Calculations on a (100)-oriented slab of Y5P4S (thickness ≈ 9 Å, indexed as {310} in the underlying cubic cell, In substituted for the outermost Y) with DFT-PBEsol yield an electronic DOS in a window of about ±0.2 eV centered on the Fermi energy of 0.225 states/eV per atom. Measurements on undoped KLaGeS4 (monoclinic, P21) find a band gap of 3.4 eV. Calculations on a neutral germanium antisite on the sulfur site (site 3 of 4) in KLaGeS4 (space group No. 4) (28 atoms per supercell) with DFT-r2SCAN yield a computed widest band gap in the vicinity of the Fermi level of 0.970 eV and a computed HOMO-LUMO gap of 0.383 eV. With DFT-PBEsol, we obtain for a neutral interstitial helium atom in SrCuP (space group No. 187) (24-atom supercell, referenced to the pure elements) a ΔE_f of 0.97 eV. Calculations on a neutral zinc-site vacancy (site 2 of 6) in Zn6S4SeTe (space group No. 8) (36 atoms per supercell) with DFT-PBEsol yield a computed HOMO-LUMO gap of 0.085 eV. Calculations on Zr substituting for Ca in CaAg2In2 (space group Fmmm) (1 in 6) with DFT-r2SCAN (remark: doubtful: it includes the strain energy of another functional's geometry) yield a substitution energy E_sub of 1.61 eV. With DFT-HSE06, we obtain for CsMg2Zn2As3 (space group No. 115) a computed widest band gap in the vicinity of the Fermi level of 1.601 eV and a computed HOMO-LUMO gap of 1.601 eV. Calculations on Sc6AlSn (space group No. 123) with DFT-PBEsol yield an electronic DOS in a window of about ±0.4 eV centered on the Fermi energy of 1.414 states/eV per atom. With DFT-r2SCAN, we obtain for Ca2TeCl2 (space group No. 164) a V/N of 28.2 Å³ per atom. With HSE12s, we obtain for Sn3CuO4 (space group No. 38) a computed bandgap energy of 0.00 eV. With DFT-r2SCAN, we obtain for InPd4Sb3 (space group Imm2) a V/N of 20.4 Å³ per atom. With DFT-HSE06, we obtain for a (010) slab of ScNb2O6 (space group No. 14) (7.1 Å thick film) (remark: doubtful: it includes the strain energy of another functional's geometry) a surface energy σ of 0.79 J m-2. With DFT-r2SCAN, we obtain for a neutral rhodium-site vacancy in Ca2IrRh3 (space group No. 166) (24 atoms per supercell) (remark: doubtful: the average over energy may be far from the value at the Fermi level itself, and can even change the other way) an electronic DOS in a window of about ±0.4 eV centered on the Fermi energy of 0.873 states/eV per atom. Calculations on the (110) surface of TiIrO4 (space group I41md) (4.6 Å film) with DFT-r2SCAN yield a surface energy σ of 1.57 J m-2. With DFT (LDA), we obtain for a hafnium-on-yttrium substitution in Y6MoO12 (space group No. 148) (substituted fraction x = 1/12) (remark: doubtful) a computed widest band gap in the vicinity of the Fermi level of 2.398 eV. Calculations on the (010) surface of ZrTiPt2Si2 (space group Pmc21) (22.3 Å film) with DFT-HSE06 yield an electronic DOS in a window of about ±0.2 eV centered on the Fermi energy of 0.296 states/eV per atom. Calculations on a germanium-on-tellurium substitution in bismuth oxytelluride (space group No. 139) (substituted fraction x = 1/5) with DFT-PBEsol yield a substitution energy E_sub of 2.26 eV. With DFT-HSE06, we obtain for Pt6Zn2Pb3Sb (space group No. 6) a formation energy from the elements of -0.44 eV/atom. Calculations on a lead-on-germanium substitution in Ba2GeSe4 (space group No. 11) (substituted fraction x = 1/4) with DFT-r2SCAN yield a unit cell dimension a of 7.240 angstrom, a b-axis length of 7.185 angstrom, a lattice constant c of 9.158 angstrom, an average bond length at the dopant site (4 nearest neighbors) of 2.596 angstrom and a relative change in volume per atom of 2.275 %. Calculations on Pb2CdSnTe4 (space group No. 99) with DFT-HSE06 yield a computed bandgap energy of 0.00 eV. With WC, we obtain for a (001) slab of YCoAl2 (space group No. 63) (14.0 Å thick film) (remark: doubtful: it includes the strain energy of another functional's geometry) a surface energy σ of 1.80 J m-2. Calculations on Cs2RbNbOF5 (space group No. 107) with DFT-PBEsol (remark: doubtful: a missing or small moment may come from starting with too little spin, or none) yield an electronic DOS in a window of about ±0.4 eV centered on the Fermi energy of 0.299 states/eV per atom. Calculations on a 2D slab of V2Pt3S3Se7 with GAM (remark: doubtful) yield an electron affinity χ of 4.86 eV. Calculations on a niobium-on-zirconium substitution in Ti4Zr2C5 (space group No. 12) (substituted fraction x = 1/6) with DFT-PBEsol yield an electronic DOS in a window of about ±0.4 eV centered on the Fermi energy of 0.459 states/eV per atom. Calculations on a neutral barium-site vacancy in Ba2TiSnO6 (space group No. 225) (30 atoms per supercell) with DFT-PBEsol (remark: doubtful: the moment doesn't fit the electron count, so bands are partly filled on this k-mesh) yield a total spin moment per cell of 0.949 μB and a maximum local spin moment of 0.071 μB. With PET-OMat-S (machine-learned potential), we obtain for HfZr7S4 (space group Cm) a compression modulus of 114 GPa. Calculations on a (010) slab of AgZnInTe3 (space group No. 8) (8.9 Å thick film) with DFT-HSE06 yield an average nearest-neighbor distance ⟨d_NN⟩ of 2.677 angstrom, a distance between the top and bottom atomic planes of the slab of 7.453 angstrom and a minimum interatomic distance of 2.598 angstrom. With DFT-r2SCAN, we obtain for a scandium-on-zirconium substitution in Zr6GaBi (space group No. 200) (substituted fraction x = 1/24) a unit cell dimension a of 5.601 angstrom, an average bond length at the dopant site (14 nearest neighbors) of 3.268 angstrom and a relative change in volume per atom of 0.072 %. Calculations on Ba3Sr2Nb4O15 (space group No. 156) with MACE-MPA-0 (machine-learned potential) (remark: doubtful: the cell and its end members may not have kept one structure) yield a ΔE_mix vs. P-3m1 Ba5Nb4O15 and P-3m1 Sr5Nb4O15 of 10.66 meV atom⁻¹. Calculations on Ag substituting for Cu (site 1 of 4) in Cu10Sn3 (space group P63/m) (1 in 20) with DFT-HSE06 yield a substitution energy E_sub of 0.13 eV. Calculations on a neutral Ti vacancy in Ti2TaZn6 (space group P6/mmm) (27-atom cell, from the pure elements) with DFT-HSE06 (remark: doubtful: it includes the strain energy of another functional's geometry) yield a ΔE_f of 2.06 eV. With PET-MAD-S 1.6+D3(BJ) (machine-learned potential), we obtain for a sheet of Sn2S3Se (space group Cm) (1 layer) a formation energy from the elements of -0.48 eV/atom. With DFT-HSE06, we obtain for a (010) slab of Sr4Ca3Au2 (space group No. 12) (4.1 Å thick film) (remark: doubtful: it includes the strain energy of another functional's geometry) a surface energy σ of 0.40 J m-2.